DFT results

## LaY3N4 (Pm-3m)
AM05 results
mixing energy relative to LaN and YN in the Fm-3m structure: 70.62 meV/atom